First-principles data

When *RuOF2 → *RuF2 + *O over Ru(0001) is calculated with rev-vdW-DF2 (remark: this method missed its lab check; further bonds break past the saddle), the forward barrier Ea,fwd, referenced to the adsorbed reactant is 0.36 eV and the Ea,app (from the gas-phase reactant) is -3.86 eV.

When decomposition of adsorbed BHN(CH3)2 to adsorbed N(CH3)2 and adsorbed BH on the Mo(321) surface is calculated with optB88-vdW//rev-vdW-DF2 (remark: the same calculation in rev-vdW-DF2 missed its lab check), the forward barrier Ea,fwd, referenced to the adsorbed reactant is 0.86 eV.

We ran r2SCAN+rVV10//rev-vdW-DF2 on splitting of chemisorbed SiBr3 into adsorbed SiBr2 and a bromine adatom on Si-terminated TaSi2(10-12) (remark: the same calculation in rev-vdW-DF2 missed its lab check) and found that its forward barrier Ea,fwd, referenced to the adsorbed reactant is 0.17 eV.

We ran optB88-vdW//rev-vdW-DF2 on the decomposition of surface-bound Al(CH3)F to surface-bound AlF and CH3 on aluminum-terminated RuAl(100) (remark: the same calculation in rev-vdW-DF2 missed its lab check) and found that its forward barrier Ea,fwd, referenced to the adsorbed reactant is 0.54 eV.

We ran rev-vdW-DF2 on the surface step RuCl(CO)2(ads) → RuCl(CO)(ads) + CO(ads) on CsCl-structured RuSi(110) with mixed Ru/Si termination (remark: this method missed its lab check) and found that its forward barrier Ea,fwd, referenced to the adsorbed reactant is 0.79 eV.

When the reaction CCC* → C2* + C* on Al-terminated γ-TiAl(110) is calculated with r2SCAN+rVV10//rev-vdW-DF2 (remark: the same calculation in rev-vdW-DF2 missed its lab check; the surface itself rearranges; a much lower path may exist; the slab's lower magnetic state isn't used), the forward barrier Ea,fwd, referenced to the adsorbed reactant is 1.75 eV.

When the reaction CH3OH* → CH3O* + H* on Si-terminated C49-TiSi2(021) (axes a < c < b) is calculated with rev-vdW-DF2 (remark: this method missed its lab check), the forward barrier Ea,fwd, referenced to the adsorbed reactant is 0.35 eV and the Ea,app (from the gas-phase reactant) is -0.16 eV.

We ran RPBE//rev-vdW-DF2 on the reaction Rh(C2H4)F5* → RhF5* + C2H4* on Rh(111) and found that its forward barrier Ea,fwd, referenced to the adsorbed reactant is 1.57 eV.

We ran r2SCAN+rVV10//rev-vdW-DF2 on the reaction CH2NC* → CH2* + CN* on Al/Co-terminated CoAl(110) (remark: the same calculation in rev-vdW-DF2 missed its lab check; the energy of spin polarization is rev-vdW-DF2's; the program warned about an electronic state; the barrier may be far too high, as the path may not begin at the reactant's lowest pose; the slab's lower magnetic state isn't used) and found that its forward barrier Ea,fwd, referenced to the adsorbed reactant is 0.57 eV.

When the reaction Sc(N(CH3)2)3* → Sc(CH3NCH2)(N(CH3)2)2* + H* on Al/Sc-terminated Al3Sc(111) is calculated with optB88-vdW//rev-vdW-DF2 (remark: the same calculation in rev-vdW-DF2 missed its lab check), the forward barrier Ea,fwd, referenced to the adsorbed reactant is 0.81 eV and the Ea,app (from the gas-phase reactant) is -2.12 eV.

We ran optB88-vdW//rev-vdW-DF2 on the reaction Ir(CH2CHCCH2)(Cp)* → Ir(Cp)* + CH2CHCCH2* on Ir(111) (remark: the same calculation in rev-vdW-DF2 missed its lab check) and found that its forward barrier Ea,fwd, referenced to the adsorbed reactant is 0.11 eV.

When splitting of chemisorbed Si2Cl6 into adsorbed SiCl2SiCl3 and a chlorine adatom on Si-terminated Mo3Si(110) is calculated with optB88-vdW//rev-vdW-DF2 (remark: the same calculation in rev-vdW-DF2 missed its lab check; DFT didn't follow the whole path), the forward barrier Ea,fwd, referenced to the adsorbed reactant is 0.05 eV and the Ea,app (from the gas-phase reactant) is -0.69 eV.

When the loss of one H atom from adsorbed CH3CH2CH2CH2 to the Al/Ir-terminated IrAl(110) surface, leaving CH3CH2CH2CH* and H* is calculated with rev-vdW-DF2 (remark: this method missed its lab check), the forward barrier Ea,fwd, referenced to the adsorbed reactant is 0.58 eV.

We ran r2SCAN+rVV10//rev-vdW-DF2 on the loss of one H atom from adsorbed CH2CHC to the Co/Si-terminated CoSi(100) surface, leaving CHCHC* and H* (remark: the same calculation in rev-vdW-DF2 missed its lab check; the saddle is mainly another motion than the bond's breaking; the slab's lower magnetic state isn't used) and found that its forward barrier Ea,fwd, referenced to the adsorbed reactant is 0.85 eV.

We ran RPBE//rev-vdW-DF2 on the reaction Al(CH3)2F* → Al(CH3)F* + CH3* on Al-terminated Al3Ta(110) (remark: the saddle has no imaginary mode on a rigid slab) and found that its forward barrier Ea,fwd, referenced to the adsorbed reactant is 0.44 eV and its Ea,app (from the gas-phase reactant) is -0.32 eV.

We ran rev-vdW-DF2 on the reaction AlCpCl* → AlCl* + (Cp)* on Al/Rh-terminated RhAl(110) (remark: this method missed its lab check) and found that its forward barrier Ea,fwd, referenced to the adsorbed reactant is 0.29 eV.